Simulation summary

cubic dititanium carbide(100) slab | r²SCAN+rVV10 | surface energy 2.3 J/m2
Ca2GeO4 [Fd-3m], (210) surface | r2SCAN | surface energy 1.1 J/m2
monoclinic Tl₂BiSbTe₄(001) slab [P2/m, #10] | r²SCAN+rVV10 | surface energy 0.3 J/m2
orthorhombic NiGeSb(011) slab [Pbca, #61], no spin | r2SCAN | surface energy 0.9 J/m2
rhombohedral Ta₂W₄Mo(0001) slab [R3̄m, #166] | r2SCAN | surface energy 3.7 J/m2
trigonal HfSeS(0001) slab [P3m1, #156] | r²SCAN+D4 | surface energy 0.1 J/m2
antiperovskite Ni₃CdC(110) slab, no spin | r2SCAN | surface energy 2.0 J/m2
orthorhombic Pd₄Te(151) slab [Fdd2, #43] | r2SCAN | surface energy 1.1 J/m2
orthorhombic Mg₃Ga₂Ge₃(210) slab [Pnma, #62] | r2SCAN | surface energy 0.7 J/m2
rhombohedral carbon dioxide (CO₂) [R3̄c, #167], (101̄1)-oriented surface | r²SCAN+rVV10 | surface energy 0.1 J/m2
Bi3InTe6 [Cm], (20-1) surface | r²SCAN+rVV10 | surface energy 0.4 J/m2
Mn3CoB4 [Pm], (012) surface | r2SCAN | surface energy 2.1 J/m2
Ca2Pd3Cu [R-3m], (10-17) surface | r²SCAN+rVV10 | surface energy 1.4 J/m2
Mg16Hf7MoO32 [C2/m], (110) surface | r2SCAN | surface energy 1.1 J/m2
trigonal CaBeO₂(011̄2) slab [P3₁21, #152] | r2SCAN | surface energy 1.4 J/m2
WMo [Cmmm], (110) surface | r2SCAN | surface energy 3.5 J/m2
beta-mercury peroxide(001) slab | r2SCAN | surface energy 0.2 J/m2
dolerophanite (copper oxysulfate), (101̄)-oriented surface | r²SCAN+U | surface energy 0.3 J/m2
tetragonal MgGeTeO₆(100) slab [P4₂nm, #102] | r2SCAN | surface energy 1.3 J/m2
AuCu3-type YIn₃(111) slab | LDA | surface energy 0.8 J/m2
monoclinic Cu₂ZnSnTe₂Se₂(100) slab [C2, #5] | r²SCAN+rVV10 | surface energy 0.5 J/m2
La2Ni9Sb [Cmmm], (010) surface | r2SCAN | surface energy 1.5 J/m2
monoclinic ScInS₃(131) slab [C2/m, #12] | r2SCAN | surface energy 0.4 J/m2
hexagonal Zr₅CuSb₃(112̄0) slab [P6₃/mcm, #193] | r2SCAN | surface energy 1.5 J/m2